Computed values

According to LDA, tetragonal Hg3BeTe4 [I-42m] has a formation energy of -0.20 eV per atom.